Calculated properties

r2SCAN on r2SCAN+rVV10 geometries run on hydroxylated m-HfO2(-111) with terminal and bridging OH coverages of 2.3 and 2.3 nm⁻², surface O atom (bonded to H and Hf, and to Al of the adsorbate; 0.1 Å above the adsorbate-free surface's top heavy atom) beside the adsorbed product of the step O-H* + AlEt3 → O-AlEt2* + C2H6, at a coverage of 0.76/nm² (remark: the product may have lower forms) finished: atoms-in-molecules (AIM) charge on O in the ground state = -1.41 e, final-state Bader charge of O, including the core-hole charge = -0.88 e
DFT (PBEsol) run on α-cristobalite SiO2(101) surface with 4.9 single silanol groups per nm², band of the Si-O stretch of OH bonded to Si (mixed with the bend of OH bonded to Si; motion of the slab's own bonds; 3 modes per cell) at the reacting site before the step O-H* + Mo(NtBu)2(NMe2)2 → O-Mo(NtBu)2(NMe2)* + HNMe2, simulation cell of 1.6 nm² (remark: not checked against measurements; rough, from few k-points) finished: integrated IR absorption intensity per cell, summed over both in-plane polarisations = 480 km/mol